With transition-state theory on r²SCAN+rVV10, we obtain for the reaction O-H* + Ta(NtBu)(NMe2)3 → O-Ta(NtBu)(NMe2)2* + HNMe2 (Ta(NtBu)(NMe2)3 = (tert-butylimido)tris(dimethylamido)tantalum) on amorphous SiO₂ with 4.1 OH per 100 Å² of surface (1.45 nm² surface unit cell, gas-phase pressure of 10 Pa) (remark: this method missed its lab check on sticking probabilities; a lower path may exist; one patch of a glass that a learned potential made; the saddle may be that of another motion; the slab has a lower form) a log10(r_net / s⁻¹) per site at 150 °C, competing reactions neglected of 4.1, a log10(r_net / s⁻¹) per site at 250 °C, competing reactions neglected of 4.1, a log10(r_net / s⁻¹) per site at 350 °C, competing reactions neglected of 4.0 and a log10(r_net / s⁻¹) per site at 450 °C, competing reactions neglected of 3.4.
With transition-state theory on HSE06-D3(BJ)//r²SCAN+rVV10, we obtain for the reaction O-H* + Mo(NMe2)4 → O-Mo(NMe2)3* + HNMe2 (Mo(NMe2)4 = tetrakis(dimethylamido)molybdenum) at a full inhibitor layer of acetylacetone (enol) (bound by Hacac + OH* → C5H7O2* + H2O; 3.6 per nm²), less one molecule per cell, on amorphous Al₂O₃ with 7.2 OH per 100 Å² of surface (1.11 nm² surface unit cell, gas-phase pressure of 10 Pa) (remark: not checked against measurements; one patch of a glass that a learned potential made; the slab has a lower form; with estimated vibrations) a log10(r_net / s⁻¹) per site at 150 °C, competing reactions neglected of -21.4, a log10(r_net / s⁻¹) per site at 250 °C, competing reactions neglected of -18.3 and a log10(r_net / s⁻¹) per site at 350 °C, competing reactions neglected of -16.2.
Calculations on the reaction Ru(EtCp)2 → C14H17Ru* + H* (by C-H scission; Ru(EtCp)2 = bis(ethylcyclopentadienyl)ruthenium) at a full inhibitor layer of benzenethiol (bound by PhSH → C6H5* + S* + ½ H2; 1.9 per nm²) on bare Ru(0001) surface (1.57 nm² surface unit cell, gas-phase pressure of 10 Pa) with transition-state theory on r²SCAN+rVV10 (remark: not checked against measurements; an unconfirmed saddle; the inhibitors move aside, over an unknown barrier; with estimated vibrations) yield a log10(r_net / s⁻¹) per site at 150 °C, competing reactions neglected of -28.7, a log10(r_net / s⁻¹) per site at 250 °C, competing reactions neglected of -23.5 and a log10(r_net / s⁻¹) per site at 350 °C, competing reactions neglected of -20.0.
Calculations on the reaction N-H* + Ru(tmm)(CO)3 → N-Ru(CO)3(tmm·H)* (Ru(tmm)(CO)3 = tricarbonyl(trimethylenemethane)ruthenium) at a full inhibitor layer of benzotriazole (bound by benzotriazole + NH2* → C6H4N3* + NH3; 3.4 per nm²), less one molecule per cell, on non-crystalline Si₃N₄ with 4.3 surface NH₂ and 4.3 surface NH per square nanometer (1.16 nm² surface unit cell, gas-phase pressure of 10 Pa) with transition-state theory on optB88-vdW//r²SCAN+rVV10 (remark: not checked against measurements; from a constrained structure, not a true saddle; its edge-sharing tetrahedra may be unusually reactive; one patch of a glass that a learned potential made; the product can fall back, so it assumes a further step that takes 1 s; the slab has a lower form; the true top may be higher; with estimated vibrations) yield a log10(r_net / s⁻¹) per site at 150 °C, competing reactions neglected of -16.2, a log10(r_net / s⁻¹) per site at 250 °C, competing reactions neglected of -15.7 and a log10(r_net / s⁻¹) per site at 350 °C, competing reactions neglected of -15.4.